Simulation summary

r²SCAN+rVV10 run on fluorinated monoclinic ZrO2(-111), with 18.0 F per nm², ligand transfer F* + BCl3 → Cl* + BFCl2, which hands Cl to a top Zr atom (originally bonded to 5 F and 3 O; already with 1 Cl in place of as many F), 1.33 nm² cell (remark: not checked against measurements; a surface atom is also pulled from its site; the starting surface has a lower form; the surface is metastable, as it has a lower form) finished: energy of the adsorbed products relative to the separated reactants, before desorption = -0.09 eV
r²SCAN+rVV10 run on cation-codoped polar orthorhombic ZrO2 containing La (9.38% of cation sites) and V (9.38% of cation sites), mechanically free, single SQS configuration Zr26La3V3O64, uniform polarization flip, spacer layers turn polar and polar layers turn into spacers (remark: not checked against measurements; the polar phase is strongly distorted) finished: barrier height for polarization switching = 30.1 meV per formula unit, energy of the switched state referenced to the as-built state, dopants staying on the same sites = 14.2 meV per formula unit, switched charge density along c divided by two (P_s) = 42.3 μC cm⁻²
HISS run on interstitial H in amorphous In-Ga-Zn oxide (In:Ga:Zn = 3:2:1), 174-atom sample no. 6, Fermi level at the conduction band minimum, against ½H2 (remark: a learned potential made the glass; not checked against measurements) finished: formation energy at the most stable site in charge state -1 (hydride only at charge -1) = 0.31 eV
binary-encounter-Bethe (BEB) theory on G0W0 levels//ωB97X-D3(BJ) run on gaseous Mo(CO)5(SMe2), name: pentacarbonyl(dimethyl sulfide)molybdenum (remark: not checked against measurements) finished: total electron-impact ionization cross section at the peak = 31.6 Å², E(σ_max) for electron-impact ionization = 80 eV
LDA + Kubo-Greenwood on PBEsol geometries run on CuAl2 in I4/mcm, no. 140, Mg randomly substituted for Al, Al-site fraction 18%, overall site fraction 11.9/100, no phonons, direction-averaged finished: residual electrical resistivity = 19.4 μΩ cm, residual resistivity per unit defect concentration = 1.6 μΩ cm per % of sites
ωB97M-V/C-PCM//B3LYP-D4 run on aqueous Ge–N bond cleavage by H2O in GeF3-NHGe(OH)3 (oxidized Ge nitride surface cluster), associative reaction in pure water with 3 more waters included explicitly (remark: this method missed its lab check) finished: free energy of the pre-reaction complex with respect to the isolated reactants at 25 °C = 22.0 kJ mol⁻¹, relative Gibbs energy of intermediate 1 (adduct, 25 °C, separated reactants = 0) = -12.1 kJ mol⁻¹, ΔG(separated reactants → adduct Int2) at 25 °C = -19.7 kJ mol⁻¹, relative Gibbs energy of the third transition state (hydrogen transfer, 25 °C, separated reactants = 0) = -7.1 kJ mol⁻¹, Gibbs free energy of the third intermediate (adduct) relative to the separated reactants at 25 °C = -25.3 kJ mol⁻¹, ΔG‡ of TS4 measured from the separated reactants (Ge–O bond-forming step, 25 °C) = -15.7 kJ mol⁻¹
r²SCAN+rVV10 run on a free-standing (001) film of 6 cation layers cut from antipolar orthorhombic (Pbca) HfO2, indexed on a 10.0 × 5.2 × 5.0 Å cell, bare, doped with 1 La for Hf and 1 interstitial H per 52 Å² cell, dopants in the outermost cation layer (remark: not checked against measurements) finished: mean effective co-ordination number of lanthanum = 5.5, average La–ligand distance in the first coordination shell = 2.417 Å, average q_Bader(La) = 2.17 e, shortest d(La–H) = 3.11 Å, avg. bond-vector change (far from dopants) = 0.00 Å
r²SCAN run on amorphous gallium-zinc oxide (5:1 Ga:Zn), Ga atom (with a share of the trapped electrons; neighbours O at 1.90, 1.95 and 1.96 Å; nearest metal Ga at 2.57 Å; 1.74 Å from the defect) at an O vacancy holding one H (charge -1; as H on metal; the missing O was bonded to 3 Ga; nearest metals Ga at 1.6 Å, Ga at 1.7 Å, Ga at 2.2 Å, Ga at 3.2 Å and Ga at 3.3 Å) (remark: a learned potential made the glass; metals trap two of the electrons) finished: s-electron gain inside the atomic sphere vs. the same atom with no defect = 0.12
r²SCAN ΔSCF on r²SCAN+rVV10 geometries run on silanol-terminated SiO2 (α-cristobalite, (101) face) with 4.9 single ≡Si–OH sites per nm², C atom (in a molecule with no bond to the surface; bonded to 2 H, N and C; one of 8 alike) of intact adsorbed Hf(NEt2)4, at a coverage of 0.61/nm² (remark: not checked against measurements; at best metastable, as a reacted form is lower) finished: core-level C 1s binding-energy shift (relative to C bonded to 2 H, N and C in gaseous Hf(NEt2)4, a mean over 8 such atoms) = 0.33 eV, initial-state part of the C 1s shift (relative to C bonded to 2 H, N and C in gaseous Hf(NEt2)4, a mean over 8 such atoms) = 0.76 eV, final-state (screening) part of the C 1s shift (relative to C bonded to 2 H, N and C in gaseous Hf(NEt2)4, a mean over 8 such atoms) = -0.43 eV
optB88-vdW//rev-vdW-DF2 run on reaction Al(CH3)2Cl* → Al(CH3)Cl* + CH3* on Al/Ni-terminated NiAl(110) precovered with 3.0 (EtCp) per nm², surface cell area 1.64 nm² (remark: the same calculation in rev-vdW-DF2 missed its lab check on clean surfaces' barriers) finished: E_TS relative to the gas-phase reactant = 0.55 eV
r²SCAN run on amorphous Ga-Zn oxide (Ga:Zn = 2:1), O atom (bonded to 1 Ga and 2 Zn; 2.75 Å from the defect) at interstitial H (charge +1; as a hydroxyl; nearest metals Ga at 2.3 Å, Zn at 2.6 Å, Zn at 2.6 Å, Ga at 3.1 Å and Zn at 3.1 Å) (remark: such values missed their lab check; a learned potential made the glass) finished: ¹⁷O C_Q = -5.34 MHz, η_Q = 0.83
rev-vdW-DF2 with HSE06 band edges run on ordered Mg0.75Cd0.25Te in P-43m, no. 215, Pd_i, ordered alloy, elemental reference states for all atomic chemical potentials (remark: a lower state may be missing; not checked against measurements) finished: midgap formation energy = 0.65 eV, defect charge state q (E_F at midgap) = 0.00 e
binary-encounter-Bethe (BEB) theory on G0W0 levels//ωB97X-D3(BJ) run on gaseous SnCl3(NHtBu), name: (tert-butylamido)trichlorotin (remark: not checked against measurements) finished: E(σ_max) for electron-impact ionization = 70 eV
r²SCAN on r²SCAN+rVV10 geometries run on La2Hf2O7 with an amorphous structure, reaction La-O + NH3 → La-NH2 + H-O of one molecule with one La-O bond, one 2.41 Å La–O bond picked for a low transition state and a low product, attacked La bonded to 6 O, leaving O bonded to 1 Hf and 2 La at 86° and 117° to the bond (remark: barely checked against measurements; a learned potential made the glass; other bonds change too; probably about 0.2 eV too low, to judge by coupled cluster on molecules; the search is unsure in glasses with a metal; the energy may include a settling of the glass) finished: E_TS (vs. free gas + empty glass) = 0.37 eV
ωB97M-V/SMD//B3LYP-D4 run on neutral aqueous hydrolysis of Si(OSiH3)F2–OSiH3 (a cluster mimicking SiO2) at the Si–O bond, associative reaction in pure water with 6 more waters included explicitly (remark: this method missed its lab check) finished: electronic energy of the reactant complex relative to the isolated reactants = -32.7 kJ mol⁻¹, electronic energy of transition state 1 (silicon–oxygen bond formation) referenced to the infinitely separated reactants = -26.0 kJ mol⁻¹, electronic energy of the first intermediate (adduct) relative to the separated reactants = -37.2 kJ mol⁻¹, electronic energy of the transition state involving 2 hydrogen transfers (TS2) referenced to the infinitely separated reactants = -36.1 kJ mol⁻¹, electronic energy of the second intermediate (adduct) relative to the isolated reactants = -48.6 kJ mol⁻¹, third-transition-state electronic energy ΔE measured from the isolated reactants (Si–O bond scission accompanied by H transfer) = -22.2 kJ mol⁻¹
ωB97M-V//r²SCAN+rVV10 run on GaMe3 adsorbed on bare amorphous Al2O3, coverage 0.90 per nm², reacted: split into GaC2H6 (on O) and CH3 (on Al), 1 Ga-C bond opened (remark: not checked against measurements; one small patch, and a learned potential made the glass; other products may be lower) finished: ΔE_ads, reactive, from the gas phase (exothermic < 0) = -2.44 eV
r²SCAN run on TiSi2 in Fddd, no. 70, isolated 1.24 nm thick (010) slab, a the smallest lattice constant and c the largest, thickness 18 atomic layers, Si outermost on each face with the cut 0.72 Å above the next Ti layer, ordered one-sided adsorption of 4.9 O atoms per square nanometer on top finished: separation of atomic planes 1 and 2 from the top after relaxation = 0.597 Å, separation of atomic planes 2 and 3 from the top after relaxation = 0.816 Å, separation of atomic planes 3 and 4 from the top after relaxation = 0.593 Å
DD-PBE0 on HSE06 geometries run on wurtzite GaN, Mn_Ga-V_N pair, charge 0, spin 5/2, about Cs symmetry, nucleus: N with 4 Ga at 1.94 to 1.97 Å, 3.16 Å from the atom with the most spin finished: isotropic part of the nitrogen-14 hyperfine tensor = 1.72 MHz, dipolar hyperfine coupling T of ¹⁴N (A∥ = A_iso + 2T) = 0.36 MHz, e²Qq/h (¹⁴N) = 0.73 MHz, integrated spin magnetization in the atom's Voronoi volume = 0.027 electrons
harmonic transition-state theory on r²SCAN+rVV10//rev-vdW-DF2 run on elementary step Mo(C6H6)2* + * → Mo(C6H6)* + C6H6* on Mo(111) (remark: the same calculation in rev-vdW-DF2 missed its lab check on barriers; the path may rise further; only an estimate, as no saddle converged) finished: log10 k_fwd (s⁻¹) at 200 °C = -3.0, log10 k_fwd (s⁻¹) at 300 °C = -0.2, log10 k_fwd (s⁻¹) at 400 °C = 1.8, log10 of the reverse rate constant in s⁻¹ at 300 °C, per site at unit coverages = -39.8, log10 of the reactive sticking coefficient at 300 °C = -1.3
transition-state theory on r²SCAN+rVV10 run on amorphous SiC:H dielectric whose H atomic fraction is 42% (represented by Si40C44H60), reaction Si-C + H2S → Si-SH + H-C of one molecule with one Si-C bond, one reaction site selected for a low transition state, bond length 1.9 Å, 4 C on the attacked Si, 4 Si on the leaving C, angles to that bond at C of 84°, 104° and 136° (remark: not checked against measurements; the glass is a bond-switching model; rough, as the saddle's unstable mode wasn't resolved; no tunnelling or back reaction) finished: log10 of the pre-exponential factor in s⁻¹ at 25 °C, including the zero-point contribution = 12.2, log10(k/s⁻¹) at 400 °C, with the molecule already next to the bond = 2.3, log10 of the reaction rate per bond in s⁻¹ at 400 °C, in equilibrium with the gas at 1 bar = -6.5, log10 of the pre-exponential factor in s⁻¹ at 400 °C, including the zero-point contribution = 12.3, log10(k/s⁻¹) at 900 °C, with the molecule already next to the bond = 6.5, log10 of the reaction rate per bond in s⁻¹ at 900 °C, in equilibrium with the gas at 1 bar = -1.6
r²SCAN+rVV10//rev-vdW-DF2 run on the reaction (CH3)3CNH2* → CH3C(CH2)(CH3)NH2* + H* on Ru(0001) precovered with 1.9 chd per nm², 1.59 nm² cell, chd: 1,3-cyclohexadiene (remark: the same calculation in rev-vdW-DF2 missed its lab check on clean surfaces' barriers; any barrier to entering the layer is left out) finished: E_TS relative to the gas-phase reactant = -0.56 eV
unimolecular rate theory on ωB97M-V//PBE0-D3(BJ) run on gaseous HfCpCl3, 10 Pa mixed with 100 Pa of N2 (remark: this method missed its lab check on main-group rates) finished: upper-limit log10 k_tot (k_tot in s⁻¹), single-step unimolecular dissociation, all channels, 100 °C = -41.6, upper-limit log10 k_tot (k_tot in s⁻¹), single-step unimolecular dissociation, all channels, 200 °C = -28.7, upper-limit log10 k_tot (k_tot in s⁻¹), single-step unimolecular dissociation, all channels, 300 °C = -20.4, upper-limit log10 k_tot (k_tot in s⁻¹), single-step unimolecular dissociation, all channels, 400 °C = -14.6
HSE06 on r²SCAN geometries run on glassy In2O3, O atom (bonded to 4 In; 2.83 Å from the defect) at interstitial H (charge -1; as a hydroxyl; nearest metals In at 2.6 Å, In at 2.7 Å, In at 2.9 Å, In at 3.2 Å and In at 3.2 Å) (remark: such values missed their lab check; a learned potential made the glass; metals trap two of the electrons, and in HSE06 such forms are almost never as stable as charge +1; includes a lasting rearrangement of the glass) finished: ¹⁷O C_Q = 3.45 MHz
r²SCAN+rVV10 run on polar orthorhombic (Pca21) HfO2 with Nd on 6.25% of the cation sites and compensating vacancies on 1.56% of the O sites, (111) film at 0% biaxial strain, one quasi-random Hf30Nd2O63 cell, lowest unconstrained path found for polarization reversal in 32 formula units (remark: not checked against measurements) finished: barrier height for polarization switching = 47.5 meV per formula unit